- a-InGaO (In:Ga = 1:5), Ga atom (bonded to 5 O; 3.79 Å from the defect) at an O vacancy holding one H (charge -1; as H on metal; the missing O was bonded to 3 Ga; nearest metals Ga at 1.9 Å, Ga at 2.1 Å, Ga at 2.2 Å, Ga at 3.2 Å and Ga at 3.3 Å): LAK on r2SCAN geometries (remark: such values missed their lab check; a learned potential made the glass; metals trap two of the electrons, and in HSE06 such forms are almost never as stable as charge +1) quadrupole coupling C_Q of ⁷¹Ga 15.0 MHz
- otherwise clean AlN(10-10), reaction Al(CH3)2* → AlCH3* + CH3* (decomposition of an adsorbed fragment; the group's CH3 moves to a surface Al atom that is three or more bonds from its site, and its Al atom bonds to a surface N atom that is two bonds from its site) at two bonded surface atoms (Al-H and N-Al(CH3)2), 1.23 nm² cell: HSE06-D3(BJ)//r2SCAN+rVV10 (remark: its k-points omit Γ, so the gap may be too wide) calculated gap of the thin slab with its surface states (before the step) 4.21 eV, highest occupied level of the slab (before the step, relative to vacuum) -6.65 eV, lowest unoccupied level of the slab (before the step, relative to vacuum) -2.44 eV, calculated gap of the thin slab with its surface states (with the products adsorbed) 3.40 eV
- amorphous InGaZnO_x (In/Ga/Zn molar ratio 2/1/2), Ga atom (bonded to 4 O; 3.20 Å from the defect) at an O vacancy holding one H (charge +1; as H on metal; the missing O was bonded to 2 In and 1 Ga; nearest metals In at 2.0 Å, Ga at 2.0 Å, In at 2.1 Å, Ga at 3.2 Å and Zn at 3.6 Å): r2SCAN meta-GGA (remark: such values missed their lab check; a learned potential made the glass; includes a lasting rearrangement of the glass) quadrupole coupling C_Q of ⁷¹Ga 31.0 MHz, field-gradient asymmetry η 0.41
- Nb diffusion along the Cu(111)/β-Si3N4(0001) coincidence interface, commensurate 9:1 interface supercell, rotated 0°, Si3N4 strained -0.3%/-0.3%: RPBE (remark: the same calculation in r2SCAN missed its lab check; an idealized interface) activation energy including any defect formation (along [-101]) 0.91 eV, activation energy including any defect formation (along [1-21]) 0.91 eV
- sapphire (aluminum oxide), defect pair of gallium incorporated on the aluminum sublattice and magnesium incorporated on the aluminum sublattice, charge +1, spin 1, about C1 symmetry, nucleus: O with 4 Al at 1.88 to 2.05 Å, 7.2 Å from the atom with the most spin: HSE06 hybrid DFT (remark: the sign means little, as η is near 1) quadrupole coupling eQVzz/h of ¹⁷O -1.33 MHz, field-gradient asymmetry η 0.90
- amorphous In-Ga-Zn oxide (In:Ga:Zn = 10:1:1), O atom (bonded to 2 In and 1 Ga at 1.89 to 2.12 Å), defect-free, quenched sample 7: HSE06 on r2SCAN geometries (remark: such values missed their lab check; a learned potential made the glass) quadrupole coupling C_Q of ¹⁷O 4.36 MHz
- monoclinic zirconium dioxide (space group P21/c), vanadium at an interstitial site, at the lowest point of the migration energy curve: r2SCAN meta-GGA (remark: a rival form or path lies close; not checked against measurements) relaxation volume (charge +2, Fermi level at the valence band top) 6.6 Å³, relaxation volume (charge +2, Fermi level at the conduction band bottom) 6.9 Å³
- C2H5 adsorbed on Ru(0001) precovered with 4.9 C2H5 per nm², 1.02 nm² cell: rev-vdW-DF2 (remark: this method missed its lab check on clean surfaces; the layer has a lower arrangement that the search missed) formation energy (against CH4(g) and H2(g)) 1.13 eV, change in adsorption energy from the clean surface (positive if weaker) 0.39 eV
- β-Si3N4(0001) surface with 6.0 NH2/nm² and 6.0 NH/nm², reaction Al-N-H* + TaCl5 → Al-N-TaCl4* + HCl (next cycle's ligand exchange; following N-H* + AlMe3 → N-AlMe2* + CH4 and then N-AlMe2* + NH3 → N-AlMe(NH2)* + CH4 and then N-AlMe(NH2)* + NH3 → N-Al(NH2)2* + CH4; the grafted Al is bonded to one N and two NH2 of the surface), simulation cell of area 1.50 nm²: r2SCAN+rVV10 length of the new Ta-N bond in the product 1.91 Å
- reaction Sc(Me-amd)Cp2* → Sc(cyclo[CCHCHCHCH])(Me-amd)(Cp)* + H* on Sc/Si-terminated ScSi(010) (axes c < a < b), Me-amd: N,N'-dimethylacetamidinate: harmonic transition-state theory on r2SCAN+rVV10//rev-vdW-DF2 (remark: the same calculation in rev-vdW-DF2 missed its lab check on barriers; an adsorbate's ring lies on the surface, and has nearly left its metal) log10 of the forward rate constant in s⁻¹ (200 °C) 4.4, log10 of the forward rate constant in s⁻¹ (300 °C) 6.0, log10 of the forward rate constant in s⁻¹ (400 °C) 7.1, log10 of the backward rate constant in s⁻¹ (300 °C, per site at unit coverages) 1.9
- amorphous In-Ga oxide (In:Ga = 1:1), In atom (bonded to 6 O at 2.10 to 2.25 Å), defect-free, quenched sample 7: r2SCAN meta-GGA (remark: such values missed their lab check, which had only other elements; a learned potential made the glass) quadrupole coupling C_Q of ¹¹⁵In 60 MHz, field-gradient asymmetry η 0.54
- Ge(110) capped by a monolayer of F, one on each topmost Ge, etch step Cl2(g) → Cl (on its neighbour Ge) + Cl (on the site's own Ge), with the surface's Ge-Ge (the named bond) parted (the first reaction of Cl2 near the Ge-Ge chain bond of (*Ge)(*GeF)GeF2; once the site has reacted with 1 F2), cell area 1.36 nm²: transition-state theory on r2SCAN+rVV10 (remark: this method missed its lab check on barriers; another bond may react more easily) log10 of the rate of crossing the barrier in s⁻¹ (from the gas at 1 Torr, per free site, 25 °C) 1.2, log10 of the rate of crossing the barrier in s⁻¹ (from the gas at 1 Torr, per free site, 250 °C) 1.6, log10 of the rate of crossing the barrier in s⁻¹ (from the gas at 1 Torr, per free site, 600 °C) 2.0, log10 of the rate constant of crossing the barrier in s⁻¹ (from the adsorbed state, 25 °C) 5.6, log10 of the rate constant of crossing the barrier in s⁻¹ (from the adsorbed state, 250 °C) 8.3, log10 of the rate constant of crossing the barrier in s⁻¹ (from the adsorbed state, 600 °C) 9.7
- gaseous Ir(PF3)4: ωB97M-V//ωB97X-D3(BJ) ground-state spin multiplicity 2
- c-silicon, defect pair of a nitrogen substitutional and a selenium substitutional, charge 0, spin 1/2, about C3v symmetry, nucleus: Se with 3 Si at 2.42 to 2.43 Å, part of the defect, 2.42 Å from the atom with the most spin: PBEsol on HSE06 geometries (remark: the cell is far too small for this state; sensitive to the k-mesh) net spin on the atom (in its Voronoi cell) 0.026 electrons
- amorphous SiO2 surface with Si-CH3 species at an areal density of 4.1 nm⁻², O atom (in NO; bonded to N, and to Si of the surface) of reacted NO (turned into CH3NO (with CH3 from the slab, on Si)), surface coverage 0.69 nm⁻²: HSE06 ΔSCF on r2SCAN+rVV10 geometries (remark: its lab check passed, but had no case like this; one small patch, and a learned potential made the glass; other products may be lower) core-level O 1s binding energy (from the vacuum level of the adsorbate-free surface, calibrated to one measured line) 538.29 eV, core-level O 1s binding-energy shift (relative to the substrate's own line) 1.01 eV
- B1-phase ZnO with Li occupying 4.17% and Al occupying 4.17% of cation sites, unstressed, disorder represented by a single Zn44Li2Al2O48 quasirandom cell: r2SCAN+rVV10 mean Bader charge of Zn 1.33 e, mean Bader charge of Al 2.58 e, mean Bader charge of Li 0.90 e, mean Bader charge of O -1.37 e